DFT results

Task: estimate the transition-state theory on r2SCAN+rVV10 result for the reaction B2H6 → H* + B2H5* (dissociative adsorption) on TiN(100) clean surface (lateral cell area of 1.16 nm²) (remark: this method missed its lab check on barriers; a lower path may exist).
Answer: log10[k(300 °C)/s⁻¹], starting from the adsorbed state 0.5 and log10[k(400 °C)/s⁻¹], starting from the adsorbed state 2.4

Q: What does r²SCAN give for an unsupported (10-10) film with a thickness of 0.78 nm, made of tantalum disilicide (#180) (11 atomic layers, symmetric Si termination, as-cut d_12 = 0.66 Å to the subsurface Si layer, T = 300 K, I ∥ [0001]) (remark: not checked against measurements)?
A: The ballistic electrical conductance per unit width with a rigid -0.2 eV shift of the Fermi level is 5.00 G₀/nm, the ballistic electrical conductance per unit width with a rigid -0.1 eV shift of the Fermi level is 3.61 G₀/nm, the ballistic electrical conductance per unit width with a rigid +0.1 eV shift of the Fermi level is 3.57 G₀/nm and the ballistic electrical conductance per unit width with a rigid +0.2 eV shift of the Fermi level is 3.27 G₀/nm.